DFT results

Q: What does RPBE ΔSCF on r2SCAN+rVV10 geometries give for a surface O atom (bonded to 3 Ir, and to Al of the adsorbate; 0.1 Å above the adsorbate-free surface's top heavy atom) beside intact adsorbed AlCl3 on O-covered Ir(111) (0.25 ML, fcc sites, 2×2) (adsorbed at an areal density of 0.98/nm²) (remark: its lab check passed, but had no case like this)?
A: The core-level O 1s binding energy (from the Fermi level, calibrated to one measured line) is 530.63 eV.

Q: What does HSE06 ΔSCF on r2SCAN+rVV10 geometries give for a surface O atom (bonded to H and Si, and to Sn of the adsorbate; donating an H bond to O; level with the adsorbate-free surface's top heavy atom) beside the adsorbed product of the step Sn-O-H* + HfCl4 → Sn-O-HfCl3* + HCl (earlier: SnCl4 binds at O-H and loses Cl as HCl, then H2O replaces the grafted group's Cl with OH, releasing HCl (three times)) on hydroxylated α-cristobalite SiO2(101) (single silanols, 4.9 OH/nm²) (adsorbed at an areal density of 0.61/nm²) (remark: its lab check passed, but had no case like this; the product may have lower forms)?
A: The core-level O 1s binding energy (from the vacuum level of the adsorbate-free surface, calibrated to one measured line) is 539.86 eV and the core-level O 1s binding-energy shift (relative to the substrate's own line) is 1.91 eV.

Q: What does r2SCAN ΔSCF on r2SCAN+rVV10 geometries give for an O atom (bonded to C, and to Hf of the surface; one of 2 alike) of intact adsorbed tricarbonyl(1,3-cyclohexadiene)ruthenium on monoclinic HfO2(-111) hydroxylated to 2.3 bridged and 2.3 terminal OH groups/nm² (adsorbed at an areal density of 0.76/nm²) (remark: its lab check passed, but had no case like this)?
A: The core-level O 1s binding energy (from the vacuum level of the adsorbate-free surface, calibrated to one measured line) is 539.03 eV, the core-level O 1s binding-energy shift (relative to the substrate's own line) is 3.82 eV, the initial-state part of the O 1s shift (relative to the substrate's own line) is 3.17 eV and the final-state (screening) part of the O 1s shift (relative to the substrate's own line) is 0.65 eV.

Task: estimate the HSE06 ΔSCF on r2SCAN+rVV10 geometries result for a surface O atom (bonded to 3 Al, and to Ga of the adsorbate; 0.1 Å below the adsorbate-free surface's top heavy atom) beside intact adsorbed GaEt3 on bare alpha-Al2O3 (0001) (adsorbed at an areal density of 0.73/nm²) (remark: its lab check passed, but had no case like this; at best metastable, as a reacted form is lower).
Answer: core-level O 1s binding energy (from the vacuum level of the adsorbate-free surface, calibrated to one measured line) 535.91 eV and core-level O 1s binding-energy shift (relative to the substrate's own line) 0.68 eV